Within DFT-PBEsol, Ir2Cu5 (R-3m, rhombohedral) is found to have a DOS within ~0.2 eV of E_F of 0.542 states/eV per atom.
Within HISS, NiSn (C2/m) is found to have a calculated bandgap energy of 0.0 eV.
Within DFT (LDA), Cu2SiSe4 (I-42m) (+0.8% biaxial strain in the (110) plane) is found to have a calculated bandgap energy of 0.0 eV.
Within MACE-MPA-0 (machine-learned potential), Ga4BP4Sb (R3m, rhombohedral) (remark: without LO-TO splitting) is found to have a highest phonon wavenumber at q = 0 (without LO–TO splitting) of 462 cm⁻¹.